Task: estimate the DFT-LDA result for trigonal Nb2Mo2SSe7 (P3m1) (under biaxial strain of +1% in the (0001) plane) (remark: doubtful).
Answer: density of states N(E) averaged over approximately EF ± 0.4 eV 0.385 states/eV per atom

Q: What does GGA-PBE give for orthorhombic TaW2 (Fmmm)?
A: The transverse elastic wave velocity in the polycrystal is 2.459 km s⁻¹ and the θD from the mean sound velocity is 320.5 K.

Task: estimate the GGA-PBE result for trigonal NiBi2 (P31m).
Answer: bulk modulus B0 40 GPa

Task: estimate the GGA-PBEsol result for monoclinic Mo2Re2ZnAl (Cm) (under biaxial strain of +2.4% in the (100) plane).
Answer: volume 14.9 Å³/atom